cubic BaPdO3 (space group Pm-3m) by DFT (r2SCAN) → enthalpy of formation -1.49 eV/atom
orthorhombic Ti2Sn (space group Cmmm) by hybrid DFT (HSE06) → enthalpy of formation -0.32 eV/atom
trigonal Hg3SbAs2P3 (space group P31m) by vdW-DF2 → enthalpy of formation 0.04 eV/atom
trigonal Ga2AlNAs2 (space group P3m1) by PET-OMAD-S (machine-learned potential) → enthalpy of formation -0.16 eV/atom
tetragonal Ti3Pd2 (space group I4/mmm) by hybrid DFT (HSE06) (remark: doubtful: it includes the strain energy of another functional's geometry) → enthalpy of formation -0.47 eV/atom
tetragonal BaNiSn2Ge (space group I4mm) by MACE-MPA-0 (machine-learned potential) → enthalpy of formation -0.46 eV/atom
monoclinic Ba5Sb2P2 (space group Cc) by DFT (PBEsol) → enthalpy of formation -1.06 eV/atom
monoclinic LiAuP2 (space group Cm) by MACE-MPA-0 (machine-learned potential) → enthalpy of formation -0.32 eV/atom
rhombohedral Ag2SnSb (space group R-3m) by DFT (LDA) (remark: doubtful: it includes the strain energy of another functional's geometry) → enthalpy of formation 0.18 eV/atom
tetragonal Sr2CaBN3 (space group P4/mmm) by DFT (LDA) → enthalpy of formation -1.49 eV/atom
tetragonal Sc2RuCo (space group P4/mmm) by OFR2 → enthalpy of formation -0.44 eV/atom
tetragonal LiMg2NTe (space group P4/mmm) by revTPSS → enthalpy of formation -0.84 eV/atom